First-principles data

Crystal & Symmetry & System & Theory & Remark & Result \\
\hline
C$_2$Hf$_4$N$_3$Nb & Cm & - & PET-MAD-S 1.6 (machine-learned potential) & - & shear modulus (VRH average) 144.2 GPa; VRH Young's modulus 353.1 GPa; Hill-averaged Poisson ratio 0.225; longitudinal sound speed in the polycrystalline material 5.752 km/s; polycrystalline shear wave velocity 3.427 km/s; Debye temperature from elastic constants 496.0 K \\
half-Heusler NiSbTi & - & - & HISS & - & theoretical band gap 0.0 eV \\
H$_6$RuSr$_2$ & Fm-3m & - & rMS-RPBEl & - & enthalpy of formation -0.5 eV atom⁻¹ \\
CaCl$_2$I$_2$Rb$_2$ & I4/mmm & (100) surface plane, 13.3 Å thick & hybrid DFT (HSE06) & - & avg. NN distance r$_{NN}$ 3.066 angstrom; z$_{max}$ − z$_{min}$ of the slab's atomic positions 10.86 angstrom; shortest interatomic contact 2.656 angstrom \\
Cs2NiBr5 & I4mm & (100) surface, 18.8 Å film & hybrid DFT (HSE06) & - & valence band maximum below the vacuum level 6.8 eV \\
Ru & Fm-3m & (110) surface, 16.0 Å film & AM05 & - & density of states N(E) averaged over approximately E$_F$ ± 0.2 eV 1.171 states/eV per atom \\
SnTa & P2$_1$3 & (001) surface plane, 13.5 Å thick & HSE03 & - & theoretical band gap 0.0 eV \\
Al$_2$La$_8$S$_3$Sb$_2$Se & C2/m & - & DFT (PBEsol) & - & density of states N(E) averaged over approximately E$_F$ ± 0.4 eV 0.614 states/eV per atom; formation energy referenced to the P2/m phases of La$_4$AlSbSe$_2$ and La$_4$AlSbS$_2$ 2.171 meV atom⁻¹ \\
Ni$_4$Si$_4$TaZr & Cmmm & - & HISS & - & volume per atom 13 A^3/atom \\
CaGa$_2$In$_2$ & I4/mmm & (100) surface plane, 4.6 Å thick & DFT (r2SCAN) & doubtful & density of states N(E) averaged over approximately E$_F$ ± 0.2 eV 0.506 states/eV per atom \\
Mg$_5$P$_4$Sr & P-3m1 & neutral P vacancy (7-fold site), 40-site supercell & DFT (PBEsol) & doubtful: the k-mesh, or the interpolation on it, may be too coarse & net spin magnetization integrated over the cell 0.919 Bohr magnetons; largest on-site spin moment 0.047 Bohr magnetons \\
Pd$_4$W & I4/m & - & PET-OMat-S (machine-learned potential) & - & shear modulus (VRH average) 79.05 GPa; VRH Young's modulus 209.8 GPa; c$_{11}$ 284.5 GPa; c$_{12}$ 134.5 GPa; c$_{13}$ 178.3 GPa; c$_{33}$ 269.1 GPa \\
Ni3InSnSe2 & R-3m & - & r2SCAN+SOC & - & density of states N(E) averaged over approximately E$_F$ ± 0.4 eV 0.485 states/eV per atom \\
AlAu$_6$Ba$_2$Mg & - & (11-20)-cut slab, ~10 Å thick, indexed on the ordered crystal's axes & DFT (PBEsol) & - & a 7.198 angstrom; b lattice parameter 9.941 angstrom; avg. NN distance r$_{NN}$ 2.689 angstrom; vertical distance between the top and bottom atoms 9.443 angstrom \\
Au$_2$Ga$_2$Y & P4/nmm & (100) surface plane, 4.3 Å thick & DFT (r2SCAN) & - & avg. NN distance r$_{NN}$ 2.595 angstrom; z$_{max}$ − z$_{min}$ of the slab's atomic positions 3.267 angstrom; shortest interatomic contact 2.497 angstrom \\
Nb$_5$Ta$_2$ & C2/m & Mo at the Nb position (next to 9 Nb and 5 Ta), 1 of 20 replaced & DFT (PBEsol) & - & substitution energy -0.2 eV \\